First-principles data

Ni2SiSr (Pmmn)
functional: GGA-PBEsol
lowest optical phonon frequency at Γ (imaginary shown as negative): 71.57 cm^-1

AgCNO (R-3), V_C^{0} defect, 24-atom simulation cell, with respect to the elemental phases
functional: r2SCAN+D4
defect formation energy: 0.5 eV

Ba3NaO6Sb (R-3c), Na_Ba^{0} defect, 44 atoms per supercell
functional: r²SCAN
average nearest-neighbor outward relaxation at the defect site: 0.019 Å
largest atomic shift in the host crystal: 0.085 Å

AlCoHfRu (F-43m)
functional: LDA (VWN)
near-Fermi-level density of states (DOS, window half-width ≈ 0.4 eV): 0.265 states/eV per atom

Sr3Al2Ge4 (C2/m), (110) surface, 7.9 Å film
functional: r2SCAN+D3(BJ)
electron affinity χ: 2.9 eV

In3Pd2 (P-3m1)
functional: HSE
remark: doubtful
near-Fermi-level density of states (DOS, window half-width ≈ 0.4 eV): 0.273 states/eV per atom

ordered Hf0.75Ti0.25Te2 (R-3m), 2D form, 3 ML
functional: HISS
remark: doubtful
near-Fermi-level density of states (DOS, window half-width ≈ 0.2 eV): 0.084 states/eV per atom

CoCNO2H5Cl2 (C2/c), neutral N vacancy, 48-atom cell
functional: r2SCAN+rVV10
total spin moment m_s of the cell: 11 μB
largest atomic spin magnetic moment: 2.537 μB

InNiPdY (F-43m)
functional: MACE-MPA-0 (machine-learned potential)
incompressibility: 95 GPa

Mg6Ti11BiO30 (P1)
functional: HSE
lattice constant a: 7.038 Å
unit-cell parameter b: 9.214 Å
unit-cell edge length c: 9.253 Å

Ca2O3Sc(001) (Immm), 4.9 Å thick layer
functional: GGA-PBEsol
near-Fermi-level density of states (DOS, window half-width ≈ 0.2 eV): 0.406 states/eV per atom

TiInNi2O6 (R3)
functional: PBEsol+DMFT
calculated band gap: 0.0 eV

IrRhCoCu (P3m1), (11-20) surface, 5.3 Å film
functional: GGA-PBEsol
magnetization M: 0.7 μ_B/atom

Hf4NbZn5(101) (P4/mmm), 9.8 Å thick layer
functional: HSE
calculated band gap: 0.0 eV

alpha-O5V2 (Pmmn), Ir_V defect, 1 out of 8
functional: r2SCAN+rVV10
total spin moment m_s of the cell: 2 μB
largest atomic spin magnetic moment: 0.759 μB

HfFePd6 (P4/mmm), neutral Pd vacancy (next to 4 Hf and 8 Pd), 32-atom cell
functional: DFT-LDA
near-Fermi-level density of states (DOS, window half-width ≈ 0.4 eV): 0.726 states/eV per atom
spin polarization P close to the Fermi level: -35.42 %
total spin moment m_s of the cell: 16.93 μB
largest atomic spin magnetic moment: 3.318 μB

RhSb2Zr6 (P31m), Rh_i^{0} defect, 27 atoms per supercell
functional: r²SCAN
near-Fermi-level density of states (DOS, window half-width ≈ 0.4 eV): 0.703 states/eV per atom

AsGaInSb(010) (Cm), 10.8 Å thick layer
functional: sX-LDA
calculated minimum direct band gap: 1.002 eV

S3Zr (P21/m), 2D form, 1 layer thick
functional: rev-vdW-DF2
cleaving energy: 0.3 J m-2

MgTi2Zr3(110) (P4/mmm), 8.5 Å thick layer
functional: DFT-LDA
near-Fermi-level density of states (DOS, window half-width ≈ 0.2 eV): 1.487 states/eV per atom

FePRe(010) (Pnma), 7.5 Å thick layer
functional: HSE
remark: doubtful
work function Φ: 4.8 eV

AsLa2Pd4Sb3 (P-4m2)
functional: GGA-PBEsol
near-Fermi-level density of states (DOS, window half-width ≈ 0.4 eV): 0.383 states/eV per atom

CaP3 (C2/m)
functional: HSE
remark: doubtful: it includes the strain energy of another functional's geometry
enthalpy of formation: -0.7 eV atom⁻¹

Se8Sn2TaZr (P2/m), 2D form, 2 ML
functional: DFT-LDA
calculated band gap: 0.0 eV

AgPSr(11-20) (P63/mmc), 4.4 Å thick layer
functional: HISS
remark: doubtful: it includes the strain energy of another functional's geometry
surface energy γ: 0.8 J m-2

In6Mg2Sr(100) (Immm), 4.4 Å thick layer
functional: r²SCAN
surface energy γ: 0.6 J m-2

ordered Pt2Ge0.5Si0.5 (P4/mmm), Pt_Ge^{0} defect, 24-atom simulation cell, with respect to the elemental phases
functional: HSE
remark: doubtful: it includes the strain energy of another functional's geometry
defect formation energy: 2.5 eV

SrAg2Te2 (P-3m1), (11-20) surface, 11.6 Å film
functional: vdW-DF-C09
electron affinity χ: 3.1 eV

MgO8V2Zn2 (C2/m)
functional: r²SCAN
remark: doubtful
effective mass of electrons: 4.47 mₑ

MnMo2V6 (C2/m)
functional: r²SCAN
near-Fermi-level density of states (DOS, window half-width ≈ 0.2 eV): 0.986 states/eV per atom

Co12GaSi6Zr2 (Pm), dopants close together
functional: MACE-MPA-0 (machine-learned potential)
pair interaction energy E_int (negative values indicate attraction): 0.396 eV

CsNaS2Zn (C2/c)
functional: GGA-PBEsol
hole conductivity effective mass (directional harmonic mean): 0.783 mₑ